Calculated properties

## alpha-aluminium oxide in R3̄c, #167, N atom occupying an O lattice site (N_O), charge -1, atom: Al with 1 N at 1.82 Å and 5 O at 1.88 to 2.03 Å, 1.8 Å from the defect
r²SCAN ΔSCF results
remark: such values missed their lab check, which had only other elements
Al 2p core-level binding energy shift from the defect-free crystal: -1.18 eV
initial-state Al 2p binding-energy shift with respect to the pristine crystal: -1.08 eV
screening contribution to the Al 2p binding-energy shift with respect to the pristine crystal: -0.10 eV

## aluminium nitride (AlN), C atom occupying an Al lattice site (C_Al), charge -1, atom: Al with 4 N at 1.88 to 1.96 Å and 1 C at 2.21 Å, 2.2 Å from the defect
HSE06 ΔSCF on r²SCAN geometries results
remark: such values missed their lab check, which had only other elements
Al 2p core-level binding energy shift from the defect-free crystal: -0.66 eV

## sandwich of non-crystalline Al₂O₃ between TiN(001) slabs (oxygen content raised by 5.2 atoms per nm²), Al atom (bonded to 5 O at 1.84 to 1.94 Å and 1 N at 2.11 Å; 2.0 Å into the amorphous Al2O3 from the electrode's outer plane) in a stack
LAK ΔSCF on r²SCAN geometries results
remark: atoms' shifts narrowly missed their lab check; one small model of the interface; the stack has a lower, rebuilt form; the shift's zero is unsure by a few tenths of an eV; the frozen core made Al's shifts 12% off in test molecules
Al 2p BE shift (reference: mean peak position in amorphous Al₂O₃, 3–5.5 Å from the metal): 0.04 eV

## non-crystalline ZrO₂ layer over a non-crystalline Al₂O₃ underlayer, Al atom (bonded to 5 O at 1.83 to 1.95 Å; 4.4 Å from the defect's centre; 1.0 Å into the amorphous Al2O3 from the interface) at interstitial H (charge +1; 2.2 Å into the amorphous Al2O3 from the interface) in a stack
r²SCAN ΔSCF on HSE06 geometries results
remark: atoms' shifts narrowly missed their lab check; one small model of the interface; includes a wider rearrangement of the stack; the frozen core made Al's shifts 12% off in test molecules
Al 2p CLS vs. the same atom with the defect absent: 0.10 eV

## Al₂O₃/Al₀.₂₅Ga₀.₇₅N(0001), Al atom (bonded to 3 N at 1.89 to 1.98 Å and 1 Ga at 2.68 Å; 1.8 Å from the defect's centre; 6.2 Å into the Al0.25Ga0.75N from the interface at the Ga face (0001) of Al0.25Ga0.75N) at an N vacancy (charge -1; 6.1 Å into the Al0.25Ga0.75N from the interface at the N face (000-1) of Al0.25Ga0.75N) in a stack
HSE06 ΔSCF results
remark: atoms' shifts narrowly missed their lab check; one small model of the interface; the glass has partly ordered; the frozen core made Al's shifts 12% off in test molecules
Al 2p BE shift (reference: mean line position inside defect-free Al₀.₂₅Ga₀.₇₅N): -0.65 eV

## non-crystalline Al₂O₃ layer over a non-crystalline SiO₂ underlayer, Al atom (bonded to 1 H at 1.62 Å and 3 O at 1.71 to 1.81 Å; bonded to the added H; at the interface) at interstitial H (charge -1; 0.3 Å into the amorphous SiO2 from the interface) in a stack
r²SCAN ΔSCF on HSE06 geometries results
remark: atoms' shifts narrowly missed their lab check; one small model of the interface; includes a wider rearrangement of the stack; atoms move off their sites; the frozen core made Al's shifts 12% off in test molecules
Al 2p CLS vs. the same atom with the defect absent: -1.23 eV

## Al₂O₃/In₀.₅Ga₀.₅As(001) stack (cation-terminated substrate), Al atom (bonded to 6 O at 1.84 to 2.25 Å; 3.1 Å into the amorphous Al2O3 from the interface) in a stack
r²SCAN ΔSCF on HSE06 geometries results
remark: atoms' shifts narrowly missed their lab check; one small model of the interface; the alloy is an ordered stand-in; the frozen core made Al's shifts 12% off in test molecules
ΔE_B(Al 2p) referenced to the average line position inside the a-Al₂O₃ layer: -0.02 eV

## Al2O3 on Ge(001), Al atom (bonded to 5 O at 1.80 to 2.18 Å; 6.0 Å into the amorphous Al2O3 from the interface) in a stack
PBEsol ΔSCF on HSE06 geometries results
remark: atoms' shifts narrowly missed their lab check; one small model of the interface; the frozen core made Al's shifts 12% off in test molecules
ΔE_B(Al 2p) referenced to the average line position inside the a-Al₂O₃ layer: 0.37 eV
initial-state contribution to the Al 2p core-level shift relative to the mean line inside the amorphous Al₂O₃: 0.36 eV
final-state contribution to the Al 2p core-level shift relative to the mean line inside the amorphous Al₂O₃: 0.01 eV

## non-crystalline Al₂O₃ layer over a non-crystalline InGaZnO₄ underlayer, Al atom (bonded to 5 O at 1.75 to 2.18 Å; 0.1 Å into the amorphous InGaZnO4 from the interface) in a stack
PBEsol ΔSCF on HSE06 geometries results
remark: atoms' shifts narrowly missed their lab check; one small model of the interface; the frozen core made Al's shifts 12% off in test molecules; the band offset between the layers probably has the wrong sign
ΔE_B(Al 2p) referenced to the average line position inside the a-Al₂O₃ layer: -0.94 eV
initial-state contribution to the Al 2p core-level shift relative to the mean line inside the amorphous Al₂O₃: -0.77 eV
final-state contribution to the Al 2p core-level shift relative to the mean line inside the amorphous Al₂O₃: -0.17 eV

## Ti₃AlC(001)/amorphous HfO₂/Ti₃AlC(001), Al atom (bonded to 8 Ti at 2.85 to 3.13 Å and 1 Hf at 3.30 Å; 1.7 Å from the defect's centre; in the electrode's outer plane) at an O vacancy (1.8 Å into the amorphous HfO2 from the electrode's outer plane) in a stack
r²SCAN ΔSCF results
remark: atoms' shifts narrowly missed their lab check; one small model of the interface; the stack's own moments are left out; the frozen core made Al's shifts 12% off in test molecules
Al 2p CLS vs. the same atom with the defect absent: -0.42 eV

## Al2O3 on GaN(0001), Al atom (bonded to 5 O at 1.82 to 1.93 Å; 2.3 Å from the defect's centre; 4.2 Å into the amorphous Al2O3 from the interface at the N face (000-1) of GaN) at interstitial H (charge +1; 3.5 Å into the amorphous Al2O3 from the interface at the N face (000-1) of GaN) in a stack
PBEsol ΔSCF on HSE06 geometries results
remark: atoms' shifts narrowly missed their lab check; one small model of the interface; the glass has partly ordered; includes a wider rearrangement of the stack; the frozen core made Al's shifts 12% off in test molecules
Al 2p CLS vs. the same atom with the defect absent: 0.19 eV
Al 2p binding-energy shift excluding final-state screening, vs. the same atom with no defect: 0.14 eV
Al 2p ΔBE, final-state part (with defect minus without, same atom): 0.05 eV